Computed values

- TiCo5 (space group Cmmm): r²SCAN elongation of the equilibrium crystal shape 1, flatness of the equilibrium crystal habit 1.052, Wulff area ratio A_{hkl}/A_total for the dominant form 37 %, area-weighted mean surface energy from the Wulff construction 2.50 J m⁻², 5 nm particle formation energy 0.126 eV per atom, ECS sphericity 0.96
- YZrGa (space group I4/mmm): r²SCAN elongation of the equilibrium crystal shape 1, flatness of the equilibrium crystal habit 1.47, Wulff area ratio A_{hkl}/A_total for the dominant form 35 %, area-weighted mean surface energy from the Wulff construction 1.22 J m⁻², 5 nm particle formation energy -0.281 eV per atom, ECS sphericity 0.90
- Dy3AsSe2 (space group Immm): r²SCAN+rVV10 elongation of the equilibrium crystal shape 1.01, flatness of the equilibrium crystal habit 1.02, area-weighted mean surface energy from the Wulff construction 0.85 J m⁻², 5 nm particle formation energy -1.857 eV per atom, ECS sphericity 0.82
- SmTiGe (space group P4/nmm): r²SCAN elongation of the equilibrium crystal shape 1, flatness of the equilibrium crystal habit 1.88, Wulff area ratio A_{hkl}/A_total for the dominant form 44.5 %, area-weighted mean surface energy from the Wulff construction 1.04 J m⁻², 5 nm particle formation energy -0.576 eV per atom, ECS sphericity 0.85
- Hf2NbC2 (space group C2/m): r²SCAN elongation of the equilibrium crystal shape 1.09, flatness of the equilibrium crystal habit 1.044, Wulff area ratio A_{hkl}/A_total for the dominant form 30 %, area-weighted mean surface energy from the Wulff construction 2.14 J m⁻², 5 nm particle formation energy -0.520 eV per atom, ECS sphericity 0.87
- Sc5Zr5Ga6 (space group Amm2): r²SCAN elongation of the equilibrium crystal shape 1, flatness of the equilibrium crystal habit 1.18, area-weighted mean surface energy from the Wulff construction 1.66 J m⁻², 5 nm particle formation energy -0.319 eV per atom, ECS sphericity 0.97
- LiBa2Zn16 (space group R3m): r²SCAN+rVV10 elongation of the equilibrium crystal shape 1, flatness of the equilibrium crystal habit 1.042, Wulff area ratio A_{hkl}/A_total for the dominant form 31 %, area-weighted mean surface energy from the Wulff construction 0.94 J m⁻², 5 nm particle formation energy -0.037 eV per atom, ECS sphericity 0.96
- Th5SiSe5 (space group C2/m): r²SCAN elongation of the equilibrium crystal shape 1.1, flatness of the equilibrium crystal habit 1.103, Wulff area ratio A_{hkl}/A_total for the dominant form 29 %, area-weighted mean surface energy from the Wulff construction 0.75 J m⁻², 5 nm particle formation energy -1.499 eV per atom, ECS sphericity 0.85
- Sc5AsSe4 (space group Immm): r²SCAN+rVV10 elongation of the equilibrium crystal shape 1.01, flatness of the equilibrium crystal habit 1, area-weighted mean surface energy from the Wulff construction 0.708 J m⁻², 5 nm particle formation energy -1.685 eV per atom, ECS sphericity 0.81
- Sr2TaNb4O9 (space group P4/mmm): r²SCAN elongation of the equilibrium crystal shape 1, flatness of the equilibrium crystal habit 1.115, Wulff area ratio A_{hkl}/A_total for the dominant form 37 %, area-weighted mean surface energy from the Wulff construction 1.38 J m⁻², 5 nm particle formation energy -2.668 eV per atom, ECS sphericity 0.89
- YMn4Al8 (space group I4/mmm): r²SCAN elongation of the equilibrium crystal shape 1, flatness of the equilibrium crystal habit 1.01, Wulff area ratio A_{hkl}/A_total for the dominant form 25 %, area-weighted mean surface energy from the Wulff construction 1.618 J m⁻², 5 nm particle formation energy -0.175 eV per atom, ECS sphericity 0.97
- Ti5GeSb2 (space group I4/mcm): r²SCAN elongation of the equilibrium crystal shape 1, flatness of the equilibrium crystal habit 1.05, Wulff area ratio A_{hkl}/A_total for the dominant form 44 %, area-weighted mean surface energy from the Wulff construction 1.57 J m⁻², 5 nm particle formation energy -0.444 eV per atom, ECS sphericity 0.96